Calculated properties

crystal  system  theory  remark  C_Q (e²qQ/h) of ¹⁷O [MHz]
amorphous multicomponent oxide with In, Ga and Zn cations in a mole ratio of 1:1:2  O atom (bonded to 1 Ga and 2 Zn at 1.84 to 1.93 Å) (the lower in coupling of 2 such), quenched, defect-free, sample ID 5  LAK on r²SCAN geometries  such values missed their lab check; a learned potential made the glass  3.98
amorphous In-Ga oxide (In:Ga = 1:2)  O atom (bonded to 2 In and 1 Ga at 1.80 to 2.15 Å), defect-free, quenched sample 1  HSE06 on r²SCAN geometries  such values missed their lab check; a learned potential made the glass  4.88